DFT results

Q: What does r2SCAN meta-GGA give for rhombohedral In6Se3S4 [R3, rhombohedral]?
A: The r2SCAN logarithmically averaged phonon energy ħω_log is 12.6 meV, the defect-free London length λL with the r2SCAN functional is 74 nm, the clean-limit coherence length (r2SCAN) is 71 nm, the Fermi-surface variation of the superconducting energy gap Δ calculated with r2SCAN is 24 % and the λ⟨ω²⟩ (r2SCAN) is 191 meV².

Task: estimate the r2SCAN+U result for VOF [Pnma] (temperature: 300) (remark: without scattering by spins).
Answer: largest principal value of the r2SCAN+U BTE lattice thermal conductivity tensor at 300 K 36.28 W/(m K), orientation-averaged κph at 300 K with all elements monoisotopic (Boltzmann transport, r2SCAN with a Hubbard U correction) 21.79 W/(m K), κL along a at 300 K (BTE, r2SCAN+U) 14.63 W/(m K), b-axis κL at 300 K from the phonon BTE with r2SCAN+U 36.28 W/(m K) and κL along c at 300 K (r2SCAN+U, phonon BTE) 14.40 W/(m K)

Q: What does r2SCAN+rVV10 give for trigonal CoAl2Ta3O6F12 [P-3, trigonal] (spin polarization neglected)?
A: The crystal density is 5.72 g/cm^3 and the E_coh is 5.95 eV/atom.

Task: estimate the r2SCAN+rVV10 result for Cs2AgNbTe4 [P-1].
Answer: bulk modulus K 17 GPa

Q: What does r2SCAN's bands fitted to HSE06's (with spin-orbit coupling) give for tetragonal HgAsP [P4_12_12, tetragonal] (temperature: 600, bands: hse06, carriers: holes, doping: 19)?
A: The Eg of the adopted band structure in HSE06 with spin-orbit interaction is 1.08 eV.

Task: estimate the r2SCAN meta-GGA result for cubic CsAuGe2Cl6 [Pa-3, cubic] (window: 120 400) (remark: with a line 69% as strong at 383 cm⁻¹).
Answer: position of the strongest Raman peak between 120 and 400 cm⁻¹ 218 cm⁻¹

Task: estimate the r2SCAN meta-GGA result for rhombohedral Ge3W2O12 [R-3c, rhombohedral].
Answer: maximum phonon frequency ω_max at the Gamma point (no NAC) 1058 cm⁻¹, strength of the most intense infrared absorption line from 770 to 1250 cm⁻¹, normalised to the whole-spectrum total 22 %, IR intensity of the strongest mode between 770 and 1250 cm⁻¹ 5447 km/mol per formula unit, total IR intensity per unit volume between 770 and 1250 cm⁻¹ 27.66 km/mol per Å³ and frequency of the most intense IR-active phonon from 770 to 1250 cm⁻¹ 775 cm⁻¹

Q: What does Boltzmann transport at a constant relaxation time (r2SCAN's bands fitted to HSE06's, with spin-orbit coupling) give for monoclinic thallium rhodium sulfide (TlRh5S8) [C2/m, monoclinic] (temperature: 600, bands: hse06, doping: 19)?
A: The Seebeck coefficient at 600 K and an electron concentration of 10¹⁹ cm⁻³ in the constant relaxation time approximation is -439 μV/K, the transport effective mass at an electron density of 10¹⁹ cm⁻³ and 600 K is 0.68 mₑ, the complexity factor at 600 K under 10¹⁹ cm⁻³ electron doping is 3.4, the maximum n-type power factor at 600 K (τ = 10 fs) is 34.1 μW/(cm K²), the best-axis power factor S²σ at optimal electron doping at 600 K for a relaxation time of 10 fs is 53.1 μW/(cm K²) and the ratio of the maximum n-type power factor along the best axis to the worst-axis power factor at the same carrier concentration and 600 K is 2.9.

Q: What does HSE06 hybrid DFT give for BaGe2O5 [Cmce]?
A: The magnetization M is 0.00 μB per atom.

Q: What does r2SCAN+rVV10 give for the (111) surface of Hf2As3 [P4/nmm]?
A: The γ_surf is 1.06 J/m2.

Task: estimate the Boltzmann equation in r2SCAN+U result for Ba3CdCo2O6 [C2] (temperature: 500, grain: 50) (remark: without scattering by spins).
Answer: directionally averaged κL at 500 K (BTE, r2SCAN+U) 1.16 W/(m K), minimum over directions of the lattice thermal conductivity κl at 500 K from Boltzmann transport using r2SCAN with a Hubbard U correction 0.98 W/(m K), ratio of maximum to minimum directional lattice thermal conductivity at 500 K from the Boltzmann transport equation with r2SCAN+U 1.37 and mean phonon thermal conductivity κph at 500 K and 50 nm grain size from the Boltzmann transport equation with r2SCAN+U force constants 0.96 W/(m K)

Task: estimate the r2SCAN+rVV10, harmonic result for (NF3)(CF4) [R3m] (remark: relaxed again to a c axis 13% shorter than its try's).
Answer: min. optical phonon freq. at Γ (DFT-r2SCAN, neg. if imag.) 36 cm⁻¹, r2SCAN maximum zone-center phonon frequency without the nonanalytic correction 1237 cm⁻¹, lowest phonon frequency at cell-doubling wave vectors from r2SCAN (negative values denote imaginary modes) 18 cm⁻¹, frequency of the most unstable phonon mode from r2SCAN (negative, or 0 if all modes are stable) 0 cm⁻¹, maximum phonon frequency (r2SCAN) 1295 cm⁻¹ and average phonon frequency ⟨ω⟩ calculated with r2SCAN 460 cm⁻¹